Relaxed structures from a DFT study of interstitial Ca at the perfect screw dislocation in Si (Fd-3m)

They can include metastable forms and reference structures, such as a clean host or a free molecule. Learned potentials proposed many of the starting structures, and made any amorphous part.

The defect in the dipole's cell (CaSi576), relaxed in r2SCAN:
577
Lattice="20.3435 -18.8596 1.9249 19.8426 18.8596 -1.9245 0 0 15.3992" pbc="T T T"
Si 28.887 9.813 -0.966
Si 13.284 8.961 -0.687
Si 26.655 9.068 -0.737
Si 13.278 6.606 -0.622
Si 15.504 9.768 -0.55
Si 24.411 13.016 -0.585
Si 17.764 5.872 -0.458
Si 24.439 5.923 -0.53
Si 19.981 6.681 -0.45
Si 19.974 9.037 -0.494
Si 22.195 9.844 -0.539
Si 15.506 12.126 -0.519
Si 22.191 12.203 -0.487
Si 17.724 12.93 -0.445
Si 17.792 3.518 -0.316
Si 17.703 15.285 -0.314
Si 19.914 16.105 -0.294
Si 15.734 0.36 -0.022
Si 22.319 0.416 -0.018
Si 39.059 0.386 0.012
Si 19.854 18.457 -0.047
Si 13.57 -0.455 0.051
Si 5.6 0.443 0.08
Si 24.646 -3.494 0.404
Si 13.503 -2.814 0.361
Si 5.486 2.788 0.357
Si 34.529 3.47 0.372
Si 26.87 -2.685 0.539
Si 32.305 2.655 0.457
Si 11.318 -3.704 0.643
Si 7.718 3.51 0.608
Si 11.305 -6.023 0.715
Si 7.709 5.885 0.704
Si 29.138 -6.662 0.847
Si 30.006 6.659 0.823
Si 29.142 -9.029 0.924
Si 30.016 9.022 0.91
Si 9.053 -6.688 1.038
Si 9.924 9.017 0.973
Si 9.924 6.652 1.052
Si 31.355 -5.895 1.179
Si 27.775 3.607 1.182
Si 27.768 5.952 1.158
Si 12.159 9.761 1.19
Si 25.537 9.868 1.22
Si 31.348 -3.511 1.272
Si 14.41 5.839 1.346
Si 25.541 12.226 1.289
Si 6.766 -2.663 1.374
Si 12.204 2.676 1.352
Si 16.632 6.641 1.44
Si 23.319 6.707 1.401
Si 16.628 8.997 1.389
Si 23.316 9.066 1.368
Si 18.847 9.803 1.43
Si 14.38 12.908 1.392
Si 4.546 -3.482 1.493
Si 33.587 -2.819 1.521
Si 25.581 2.786 1.535
Si 14.425 3.482 1.494
Si 21.101 5.903 1.482
Si 18.842 12.159 1.473
Si 21.058 12.967 1.46
Si 10.286 -0.551 1.603
Si 18.917 2.734 1.642
Si 21.128 3.547 1.618
Si 21.033 15.321 1.6
Si 33.467 -0.477 1.8
Si 2.2 0.42 1.903
Si 12.405 0.352 1.884
Si 18.983 0.384 1.915
Si 25.639 0.441 1.906
Ca 30.403 0.408 1.916
Si 35.69 0.367 1.916
Si 16.779 -0.434 1.961
Si 23.434 -0.366 1.962
Si 6.68 -0.339 2.025
Si 19.158 -16.121 2.174
Si 21.369 -15.303 2.198
Si 21.293 -3.531 2.221
Si 16.832 -2.787 2.19
Si 21.346 -12.948 2.33
Si 19.092 -6.697 2.341
Si 14.619 -3.592 2.291
Si 23.51 -2.714 2.277
Si 35.651 2.709 2.255
Si 4.361 3.577 2.283
Si 16.876 -12.221 2.366
Si 23.565 -12.144 2.408
Si 16.873 -9.861 2.419
Si 23.566 -9.785 2.442
Si 19.096 -9.055 2.38
Si 14.629 -5.947 2.419
Si 21.312 -5.888 2.355
Si 14.649 -13.024 2.45
Si 25.79 -6.615 2.522
Si 10.155 -2.774 2.51
Si 12.409 -9.095 2.615
Si 25.786 -8.974 2.582
Si 12.414 -6.746 2.627
Si 28.032 -3.461 2.605
Si 31.159 3.494 2.556
Si 28.026 -5.84 2.711
Si 8.813 2.868 2.654
Si 31.139 5.861 2.684
Si 8.713 0.562 2.931
Si 28.889 9.826 2.888
Si 7.934 -5.866 3.029
Si 11.058 5.848 3.044
Si 32.506 -6.745 3.102
Si 28.902 2.856 3.086
Si 26.645 6.742 3.11
Si 26.651 9.09 3.114
Si 7.947 -3.498 3.151
Si 30.246 -2.735 3.23
Si 11.06 3.482 3.183
Si 13.284 6.628 3.227
Si 13.28 8.989 3.16
Si 24.435 5.932 3.321
Si 15.505 9.775 3.296
Si 22.191 9.839 3.308
Si 15.502 12.131 3.327
Si 24.408 13.003 3.257
Si 34.714 -3.595 3.447
Si 17.756 5.866 3.388
Si 19.974 6.676 3.396
Si 19.97 9.032 3.353
Si 22.188 12.196 3.359
Si 17.72 12.937 3.403
Si 36.926 -2.789 3.55
Si 3.398 -2.716 3.476
Si 15.564 2.695 3.476
Si 17.78 3.51 3.528
Si 24.458 3.575 3.457
Si 17.701 15.293 3.536
Si 22.245 2.77 3.565
Si 19.911 16.107 3.558
Si 3.247 -0.376 3.815
Si 36.876 -0.436 3.783
Si 15.604 0.353 3.834
Si 22.3 0.419 3.841
Si 39.083 0.386 3.829
Si 19.843 18.458 3.82
Si 13.379 -0.461 3.932
Si 20.108 -0.402 3.86
Si 26.742 -0.318 3.93
Si 5.411 0.438 3.894
Si 32.523 0.341 3.954
Si 22.494 -16.091 4.097
Si 18.03 -15.344 4.13
Si 17.952 -3.57 4.13
Si 20.164 -2.754 4.112
Si 13.49 -2.805 4.209
Si 5.474 2.796 4.207
Si 34.525 3.485 4.243
Si 18.001 -12.987 4.271
Si 24.686 -12.929 4.335
Si 20.223 -12.179 4.264
Si 20.218 -9.821 4.308
Si 15.753 -6.728 4.331
Si 22.438 -6.656 4.307
Si 17.972 -5.925 4.258
Si 24.646 -3.481 4.27
Si 13.534 -12.246 4.428
Si 15.753 -9.086 4.361
Si 22.442 -9.016 4.353
Si 24.662 -5.845 4.409
Si 26.872 -2.665 4.422
Si 28.689 0.901 4.4
Si 32.304 2.683 4.392
Si 26.91 -12.148 4.507
Si 13.534 -9.891 4.495
Si 26.91 -9.792 4.522
Si 11.258 -3.528 4.457
Si 30.427 -0.625 4.531
Si 7.658 3.685 4.494
Si 11.264 -5.902 4.551
Si 7.669 6.004 4.569
Si 29.146 -6.68 4.697
Si 29.999 6.655 4.683
Si 29.14 -9.041 4.768
Si 9.929 9.023 4.824
Si 30.016 9.017 4.755
Si 9.049 -6.67 4.895
Si 9.922 6.665 4.896
Si 31.401 -6.017 5.013
Si 27.751 5.977 5.011
Si 31.414 -3.694 5.107
Si 27.782 3.626 5.101
Si 12.164 9.762 5.061
Si 25.528 9.873 5.074
Si 25.529 12.227 5.145
Si 6.774 -2.695 5.195
Si 12.212 2.647 5.228
Si 14.408 5.828 5.193
Si 16.627 8.995 5.235
Si 23.31 9.068 5.219
Si 4.552 -3.501 5.333
Si 14.432 3.466 5.346
Si 21.095 5.907 5.331
Si 16.629 6.637 5.289
Si 23.312 6.712 5.251
Si 18.848 9.804 5.277
Si 18.845 12.161 5.318
Si 14.39 12.899 5.252
Si 21.064 12.972 5.308
Si 33.608 -2.825 5.387
Si 25.573 2.791 5.39
Si 21.043 15.328 5.446
Si 8.691 0.532 5.451
Si 18.905 2.736 5.487
Si 21.115 3.552 5.466
Si 33.712 -0.479 5.749
Si 6.573 -0.371 5.729
Si 18.972 0.384 5.735
Si 16.781 -0.436 5.76
Si 23.37 -0.37 5.826
Si 2.203 0.418 5.797
Si 25.556 0.441 5.769
Si 35.861 0.364 5.778
Si 12.298 0.322 5.876
Si 19.163 -16.125 6.018
Si 21.375 -15.313 6.043
Si 16.825 -2.786 6.03
Si 14.614 -3.595 6.136
Si 21.281 -3.535 6.074
Si 23.492 -2.716 6.134
Si 35.678 2.703 6.103
Si 4.358 3.574 6.137
Si 21.35 -12.958 6.177
Si 16.877 -12.215 6.222
Si 19.094 -9.054 6.233
Si 19.087 -6.698 6.194
Si 21.306 -5.89 6.208
Si 14.653 -13.018 6.32
Si 23.569 -12.156 6.257
Si 16.872 -9.858 6.273
Si 23.562 -9.801 6.291
Si 14.63 -5.95 6.259
Si 12.403 -9.089 6.438
Si 25.789 -9.022 6.427
Si 12.407 -6.732 6.428
Si 25.782 -6.662 6.369
Si 8.822 2.754 6.361
Si 31.092 3.448 6.399
Si 28.009 -3.533 6.452
Si 10.163 -2.884 6.503
Si 31.11 5.824 6.544
Si 28.011 -5.892 6.563
Si 28.885 9.818 6.735
Si 10.266 -0.578 6.781
Si 7.916 -5.863 6.887
Si 30.446 -0.7 6.93
Si 28.885 2.64 6.913
Si 11.041 5.843 6.887
Si 32.514 -6.748 6.994
Si 7.916 -3.498 7.029
Si 30.269 -2.997 7.007
Si 11.03 3.475 7.006
Si 26.632 6.757 6.961
Si 13.286 8.957 7.01
Si 26.645 9.098 6.967
Si 13.28 6.603 7.074
Si 15.507 9.761 7.148
Si 24.409 13.018 7.115
Si 17.76 5.875 7.239
Si 24.426 5.936 7.169
Si 19.977 6.685 7.247
Si 19.971 9.04 7.204
Si 22.192 9.847 7.16
Si 15.512 12.117 7.179
Si 22.188 12.205 7.212
Si 34.727 -3.608 7.307
Si 3.416 -2.715 7.318
Si 15.577 2.704 7.334
Si 24.443 3.581 7.305
Si 17.727 12.927 7.255
Si 36.934 -2.79 7.409
Si 22.229 2.772 7.412
Si 17.786 3.521 7.381
Si 17.711 15.282 7.386
Si 19.92 16.103 7.406
Si 32.469 0.309 7.63
Si 13.567 -0.454 7.747
Si 3.375 -0.373 7.673
Si 20.044 -0.404 7.714
Si 26.649 -0.387 7.747
Si 36.915 -0.441 7.679
Si 15.73 0.362 7.671
Si 22.233 0.422 7.691
Si 39.092 0.388 7.703
Si 19.867 18.454 7.653
Si 5.599 0.442 7.777
Si 22.49 -16.09 7.955
Si 18.044 -15.338 7.979
Si 17.937 -3.569 7.979
Si 20.147 -2.755 7.962
Si 28.781 0.497 8.047
Si 18.011 -12.985 8.119
Si 20.229 -12.18 8.11
Si 17.959 -5.925 8.109
Si 24.631 -3.512 8.111
Si 13.503 -2.812 8.059
Si 5.486 2.785 8.056
Si 34.515 3.468 8.078
Si 24.687 -12.931 8.194
Si 20.219 -9.825 8.155
Si 15.742 -9.089 8.212
Si 22.44 -9.023 8.2
Si 15.74 -6.731 8.183
Si 22.432 -6.667 8.154
Si 32.292 2.645 8.189
Si 13.503 -12.245 8.28
Si 13.513 -9.876 8.342
Si 24.654 -5.869 8.251
Si 11.318 -3.702 8.342
Si 26.85 -2.707 8.265
Si 7.718 3.506 8.308
Si 26.903 -12.134 8.406
Si 26.906 -9.786 8.401
Si 11.305 -6.021 8.414
Si 7.709 5.88 8.405
Si 29.998 6.664 8.527
Si 29.144 -9.051 8.625
Si 29.149 -6.692 8.554
Si 30.013 9.024 8.609
Si 9.053 -6.684 8.737
Si 9.927 9.004 8.678
Si 27.767 3.64 8.847
Si 27.755 5.974 8.838
Si 9.925 6.643 8.754
Si 31.387 -5.983 8.897
Si 12.169 9.729 8.903
Si 25.53 9.882 8.927
Si 31.397 -3.639 8.999
Si 14.409 5.84 9.049
Si 25.537 12.236 8.994
Si 6.764 -2.663 9.074
Si 12.204 2.677 9.053
Si 16.632 6.64 9.142
Si 23.311 6.714 9.103
Si 16.628 8.995 9.091
Si 23.312 9.072 9.07
Si 18.847 9.803 9.132
Si 14.391 12.889 9.095
Si 4.544 -3.481 9.193
Si 33.603 -2.826 9.233
Si 25.574 2.792 9.226
Si 14.425 3.483 9.196
Si 21.093 5.91 9.183
Si 18.842 12.158 9.175
Si 21.058 12.967 9.163
Si 10.287 -0.549 9.303
Si 18.905 2.736 9.342
Si 21.114 3.555 9.318
Si 21.033 15.321 9.304
Si 33.573 -0.475 9.525
Si 23.334 -0.379 9.643
Si 2.209 0.418 9.604
Si 12.407 0.353 9.585
Si 18.951 0.386 9.621
Si 25.506 0.434 9.585
Si 35.768 0.356 9.609
Si 16.757 -0.434 9.662
Si 6.677 -0.339 9.725
Si 19.166 -16.121 9.873
Si 21.374 -15.303 9.897
Si 21.274 -3.541 9.919
Si 16.825 -2.787 9.89
Si 35.665 2.702 9.946
Si 21.348 -12.949 10.029
Si 19.085 -6.702 10.04
Si 14.615 -3.593 9.991
Si 23.483 -2.723 9.972
Si 4.363 3.576 9.983
Si 16.875 -12.222 10.066
Si 23.566 -12.148 10.107
Si 16.87 -9.864 10.119
Si 23.564 -9.791 10.142
Si 19.092 -9.058 10.08
Si 14.626 -5.948 10.119
Si 21.303 -5.895 10.054
Si 14.65 -13.028 10.153
Si 25.789 -6.631 10.221
Si 10.155 -2.772 10.21
Si 31.143 3.481 10.227
Si 12.405 -9.095 10.315
Si 25.784 -8.986 10.281
Si 12.412 -6.746 10.326
Si 28.038 -3.501 10.293
Si 28.028 -5.868 10.409
Si 8.812 2.866 10.356
Si 31.144 5.848 10.375
Si 28.796 0.543 10.53
Si 8.711 0.561 10.631
Si 28.887 9.831 10.586
Si 7.933 -5.862 10.73
Si 28.893 2.866 10.724
Si 11.058 5.845 10.748
Si 32.525 -6.79 10.826
Si 26.643 6.745 10.801
Si 26.65 9.094 10.814
Si 7.947 -3.495 10.851
Si 30.272 -2.826 10.88
Si 11.06 3.479 10.886
Si 13.285 6.621 10.938
Si 13.283 8.98 10.877
Si 24.432 5.932 11.018
Si 15.507 9.769 11.002
Si 22.19 9.839 11.012
Si 15.505 12.124 11.034
Si 24.407 13.005 10.964
Si 34.731 -3.617 11.144
Si 24.447 3.575 11.144
Si 17.755 5.866 11.092
Si 19.974 6.677 11.101
Si 19.97 9.033 11.057
Si 22.188 12.196 11.062
Si 17.721 12.935 11.109
Si 3.398 -2.717 11.18
Si 15.563 2.696 11.18
Si 17.779 3.511 11.233
Si 17.701 15.291 11.242
Si 36.937 -2.794 11.252
Si 22.235 2.771 11.258
Si 19.91 16.107 11.263
Si 3.245 -0.377 11.521
Si 36.912 -0.44 11.488
Si 26.77 -0.336 11.47
Si 15.602 0.355 11.543
Si 22.258 0.421 11.535
Si 32.554 0.367 11.504
Si 39.107 0.385 11.536
Si 19.84 18.457 11.535
Si 13.378 -0.46 11.637
Si 20.079 -0.404 11.56
Si 5.409 0.438 11.599
Si 30.466 -0.602 11.682
Si 22.497 -16.092 11.797
Si 18.036 -15.342 11.828
Si 17.947 -3.572 11.83
Si 20.156 -2.755 11.812
Si 13.49 -2.805 11.911
Si 5.473 2.796 11.909
Si 34.531 3.491 11.93
Si 18.007 -12.986 11.969
Si 24.687 -12.931 12.035
Si 20.227 -12.178 11.963
Si 20.219 -9.821 12.006
Si 15.752 -6.728 12.031
Si 22.437 -6.657 12.003
Si 17.97 -5.926 11.958
Si 24.639 -3.485 11.953
Si 32.314 2.685 12.047
Si 13.532 -12.243 12.123
Si 15.753 -9.085 12.06
Si 22.442 -9.016 12.051
Si 24.66 -5.848 12.101
Si 26.861 -2.665 12.076
Si 26.909 -12.151 12.208
Si 13.534 -9.889 12.193
Si 26.909 -9.797 12.222
Si 11.258 -3.527 12.157
Si 7.657 3.685 12.195
Si 11.264 -5.901 12.25
Si 7.668 6.005 12.271
Si 29.147 -6.692 12.398
Si 30.011 6.661 12.364
Si 29.139 -9.049 12.469
Si 9.927 9.026 12.528
Si 30.017 9.021 12.45
Si 9.049 -6.667 12.595
Si 9.921 6.667 12.599
Si 31.402 -6.036 12.718
Si 27.773 3.611 12.707
Si 27.772 5.952 12.676
Si 31.406 -3.718 12.787
Si 12.159 9.771 12.772
Si 25.532 9.866 12.778
Si 25.531 12.222 12.849
Si 6.774 -2.695 12.896
Si 12.213 2.645 12.931
Si 14.409 5.824 12.9
Si 16.628 8.994 12.941
Si 23.313 9.063 12.921
Si 4.552 -3.499 13.038
Si 21.099 5.904 13.033
Si 16.63 6.636 12.994
Si 23.317 6.706 12.953
Si 18.849 9.803 12.981
Si 18.846 12.16 13.022
Si 14.384 12.902 12.951
Si 21.064 12.972 13.011
Si 33.599 -2.845 13.064
Si 25.577 2.79 13.066
Si 14.433 3.463 13.052
Si 21.043 15.328 13.149
Si 8.692 0.531 13.152
Si 18.911 2.734 13.191
Si 21.122 3.549 13.169
Si 33.701 -0.489 13.33
Si 6.574 -0.371 13.431
Si 25.623 0.436 13.376
Si 16.788 -0.435 13.47
Si 23.413 -0.363 13.461
Si 2.201 0.418 13.507
Si 18.982 0.384 13.451
Si 35.849 0.358 13.46
Si 12.298 0.321 13.581
Si 19.168 -16.124 13.717
Si 21.378 -15.311 13.743
Si 16.828 -2.785 13.733
Si 14.616 -3.594 13.837
Si 21.289 -3.529 13.77
Si 23.501 -2.706 13.82
Si 35.678 2.7 13.789
Si 4.358 3.577 13.839
Si 21.352 -12.955 13.877
Si 16.883 -12.209 13.917
Si 19.098 -9.049 13.932
Si 19.092 -6.693 13.893
Si 21.312 -5.885 13.905
Si 14.662 -13.012 14.01
Si 23.572 -12.152 13.957
Si 16.877 -9.853 13.971
Si 23.564 -9.796 13.991
Si 14.631 -5.948 13.96
Si 12.405 -9.086 14.135
Si 25.791 -9.013 14.124
Si 12.408 -6.729 14.127
Si 25.786 -6.651 14.062
Si 28.009 -3.503 14.111
Si 30.364 -0.575 14.119
Si 8.822 2.754 14.062
Si 31.125 3.491 14.072
Si 28.012 -5.868 14.249
Si 10.164 -2.884 14.203
Si 31.135 5.856 14.226
Si 10.265 -0.579 14.483
Si 7.917 -5.864 14.588
Si 30.248 -2.858 14.61
Si 28.883 2.833 14.586
Si 11.041 5.844 14.588
Si 32.503 -6.733 14.707
Si 7.917 -3.499 14.73
Si 11.029 3.476 14.707
Si 26.655 6.716 14.653
Si 34.714 -3.605 14.995
Si 3.415 -2.713 15.021
Si 15.582 2.7 15.036
Si 24.462 3.566 14.999
Si 36.921 -2.789 15.111
Si 28.707 0.612 15.127
Si 22.248 2.765 15.11
Si 32.428 0.311 15.168
Si 3.376 -0.372 15.378
Si 20.104 -0.4 15.414
Si 26.658 -0.373 15.379
Si 36.867 -0.439 15.386
Si 22.489 -16.088 15.658
Si 18.044 -15.338 15.675
Si 17.949 -3.562 15.679
Si 20.164 -2.751 15.662
Si 18.011 -12.984 15.817
Si 20.23 -12.177 15.81
Si 17.968 -5.919 15.808
Si 24.688 -12.927 15.895
Si 20.223 -9.821 15.855
Si 15.751 -9.079 15.91
Si 22.444 -9.015 15.9
Si 15.747 -6.723 15.882
Si 22.439 -6.658 15.853
Si 24.662 -5.854 15.946
Si 13.522 -12.224 15.971
Si 13.523 -9.861 16.04
Si 26.904 -12.126 16.107
Si 26.906 -9.774 16.1
